r2SCAN+rVV10 run on β-Si3N4(0001) slab carrying 6.0 OH and 6.0 NH surface groups per nm², reaction [C4H12NSi]* + Ru(tmm)(CO)3 → [C4H12NSi]Ru(tmm)(CO)2* + CO (Ru(tmm)(CO)3 = tricarbonyl(trimethylenemethane)ruthenium) at a full inhibitor layer of bis(dimethylamino)dimethylsilane (bound by SiMe2(NMe2)2 + H* → SiC4H12N* + C2H7N; 2.0 per nm²), 1.50 nm² cell (remark: an unconfirmed saddle; the slab has a lower form) finished: Ru–N distance between the reacting atoms in the transition state = 2.95 Å, Ru–C distance between the reacting atoms in the transition state = 2.70 Å